DFT results

Crystal; Space group; Case; Method; Remark; Result
wurtzite GaN; P63mc; Be on Ga's site next to a vacancy of Ga, charge -2, spin 1, about C1 symmetry, nucleus: N with 1 Be at 1.76 Å and 2 Ga at 1.92 to 1.93 Å, with the most spin; DD-PBE0 on HSE06 geometries; -; "¹⁴N isotropic hyperfine coupling constant 14.7 MHz; ¹⁴N anisotropic hyperfine constant b (A∥ = a + 2b) 19.4 MHz; e²Qq/h (¹⁴N) 4.32 MHz; net spin within the atom's Voronoi cell 0.851 electrons"
AlN; -; gallium–lithium complex (Ga(Al)–Li(Al)), charge -1, spin 1/2, about Cs symmetry, nucleus: N with 4 Al at 1.89 to 1.91 Å, 2.88 Å from the atom with the most spin, mean of 2 alike; DFT-HSE06; -; "¹⁴N isotropic hyperfine coupling constant 3.88 MHz; ¹⁴N anisotropic hyperfine constant b (A∥ = a + 2b) 2.44 MHz; e²Qq/h (¹⁴N) 0.18 MHz; asymmetry parameter of the electric-field-gradient (EFG) tensor 0.62; net spin within the atom's Voronoi cell 0.042 electrons; local s-channel spin population (PAW-sphere projection) 0.002 electrons"
h-BN; P63/mmc; B on N's site next to Mg on B's site, at the measured lattice, charge +2, spin 1/2, about Cs symmetry, nucleus: N with 4 B at 1.53 to 1.62 Å, 1.62 Å from the atom with the most spin; PBEsol on HSE06 geometries; -; "¹⁴N isotropic hyperfine coupling constant 7.93 MHz; ¹⁴N anisotropic hyperfine constant b (A∥ = a + 2b) 1.51 MHz; e²Qq/h (¹⁴N) 1.02 MHz; net spin within the atom's Voronoi cell 0.027 electrons"
beta-Si3N4; P63/m; Mg on Si's site next to P on Si's site, charge 0, spin 1/2, about C1 symmetry, nucleus: N with 1 P at 1.69 Å and 2 Si at 1.78 Å, 2.9 Å from the atom with the most spin; r²SCAN on HSE06 geometries; in a test radical the isotropic part was over 25% off the all-electron value; "¹⁴N isotropic hyperfine coupling constant 3.88 MHz; ¹⁴N anisotropic hyperfine constant b (A∥ = a + 2b) 2.74 MHz"